Computed values

When cubic Laves phase YRh₂ is calculated with r2SCAN, the unscreened plasma energy of the conduction electrons is 3.70 eV, the lowest-energy plasmon is 9.80 eV, the −ε1/ε2 at 633 nm is 0.50, the solar absorptance at zero transmittance is 33 %, the T_vis of a 10 nm film is 19 % and the interband ε2 averaged over 800–2500 nm is 60.
We ran r2SCAN+rVV10 on BaAg₂Bi₂ [#11] and found that its plasma energy ħω_p is 3.80 eV, its vF,rms is 6.42 ×10⁵ m/s, its ρ0 × λ is 25.2 ×10⁻¹⁶ Ω m², its ħω_p,min is 1.55 eV, its ωp,max is 4.55 eV and its resistivity–mean free path product along the best axis is 18.1 ×10⁻¹⁶ Ω m².
When Hg₂SnBr₆ [#2] is calculated with r2SCAN+rVV10 shifted to the HSE06 gap, the refractive index for 589 nm light polarised at an angle of 33° to the b-axis is 2.29, the refractive index (589 nm, 41° from c) is 2.36 and the refractive index (589 nm, 50° from c) is 2.48.
We ran r2SCAN on Hf₄Ga₃Al [#25] and found that its partial DOS of Hf 5d states at EF per eV and Hf atom is 0.80, its partial DOS of Ga 4s states at EF per eV and Ga atom is 0.004, its partial DOS of Ga 4p states at EF per eV and Ga atom is 0.12 and its partial DOS of Al 3p states at EF per eV and Al atom is 0.15.
We ran r2SCAN+rVV10 on K3ZrSe3 [C2/m] and found that its n(K 3p) per atom summed over filled states is 6.0, its centre of gravity of the occupied K 3p states with respect to the top of the valence band is -15.48 eV, its n(Zr 4d) per atom summed over filled states is 3.0, its n(Se 4p) per atom summed over filled states is 5.0 and its centre of gravity of the occupied Se 4p states with respect to the top of the valence band is -3.41 eV.
When Ca₂AuZn₃ [#8] is calculated with r2SCAN, the atomic volume is 20.9 Å3/atom.
We ran r2SCAN on Cu₂Ag₃Au₈ [#10] and found that its optical absorption per unit volume of a small spherical particle in water between 400 and 700 nm is 30 μm²/μm³ and its optical absorption per unit volume of a small spherical particle in water between 700 and 1350 nm is 1.6 μm²/μm³.
We ran r2SCAN on Ag7Zn [Fm-3m] and found that its atomic volume is 16.9 Å3/atom.
When C₅H₉NO₂ [#19] is calculated with r2SCAN+rVV10 shifted to the HSE06 gap, the n∞ is 1.61, the ε∞ is 2.58, the index of refraction at 589 nm is 1.62, the zero-frequency electronic birefringence Δn(0) is 0.068, the birefringence Δn at 589 nm is 0.072 and the Abbe number (νd) is 69.
When CaPdPtAl₅ [#44] is calculated with r2SCAN, the partial DOS of Ca 3d states at EF per eV and Ca atom is 0.23, the partial DOS of Pd 4d states at EF per eV and Pd atom is 0.13, the partial DOS of Pt 5d states at EF per eV and Pt atom is 0.16 and the partial DOS of Al 3p states at EF per eV and Al atom is 0.26.
When CaCuSn₄ [#63] is calculated with r2SCAN, the energy width ΔE of the hyperbolic window is 0.00 eV and the interband ε2 averaged over 800–2500 nm is 43.
When TiMnPt₂ [#123] is calculated with r2SCAN, the 11 component of the elastic stiffness tensor in Voigt notation is 277 GPa, the 12 component of the elastic stiffness tensor in Voigt notation is 156 GPa, the 13 component of the elastic stiffness tensor in Voigt notation is 139 GPa, the 33 component of the elastic stiffness tensor in Voigt notation is 331 GPa, the 44 component of the elastic stiffness tensor in Voigt notation is 101 GPa and the 66 component of the elastic stiffness tensor in Voigt notation is 96.0 GPa.
When Mg₃Cu₈Sn [#160] is calculated with r2SCAN, the 11 component of the elastic stiffness tensor in Voigt notation is 179 GPa, the 12 component of the elastic stiffness tensor in Voigt notation is 77.2 GPa, the 13 component of the elastic stiffness tensor in Voigt notation is 72.4 GPa, the 33 component of the elastic stiffness tensor in Voigt notation is 185 GPa, the 44 component of the elastic stiffness tensor in Voigt notation is 36.3 GPa and the 14 component of the elastic stiffness tensor in Voigt notation is -9.4 GPa.
When Cu₂GeTe₂Se [#44] is calculated with HSE06, the theoretical fundamental gap including spin–orbit effects is 0.00 eV.
We ran r2SCAN on TiMoSb₄ [#8] and found that its density of states at the Fermi level is 0.13 per eV per atom.
We ran r2SCAN on La₆Mg₂₃As [#225] and found that its L* (CIELAB colour) is 86, its a* is 0.00, its CIELAB b* (+ yellow, − blue) is 8 and its CIE 1976 a,b chroma is 8.
When Sr₂Pd₂Bi [#71] is calculated with r2SCAN+rVV10, the energy width ΔE of the hyperbolic window is 1.04 eV and the interband ε2 averaged over 800–2500 nm is 11.
When Ba₄CaB₃N₆ [#229] is calculated with r2SCAN, the average Bader volume of Ba is 25.3 Å^3, the average Bader volume of Ca is 12.4 Å^3, the average Bader volume of B is 4.1 Å^3 and the average Bader volume of N is 20.1 Å^3.
When Ir8Cu [I4/mmm] is calculated with r2SCAN, the density of states at the Fermi level is 0.98 per eV per atom.
When LiCdScCl6 [P-31c] is calculated with r2SCAN, the energy above hull (E_hull) is 23 meV atom⁻¹, the atomization energy per atom is 3.59 eV per atom and the calculated density is 2.97 g/cm^3.
When ScPd₂Zn₁₀ [#69] is calculated with r2SCAN, the smallest zinc–zinc separation d_min is 2.54 Å, the distance between the nearest palladium and zinc atoms is 2.56 Å and the distance between the nearest scandium and zinc atoms is 3.00 Å.
When 6H-perovskite Ba₃BiRu₂O₉ is calculated with HSE06, the theoretical E_gap is 1.76 eV.
We ran r2SCAN on ScZnSn [#194] and found that its density of states at the Fermi level is 0.44 per eV per atom.
We ran r2SCAN on Mg2Rh2Ge [Immm] and found that its imaginary part of the dielectric constant due to interband transitions at 3 eV is 8.2 and its imaginary part of the dielectric constant due to interband transitions at 5 eV is 8.2.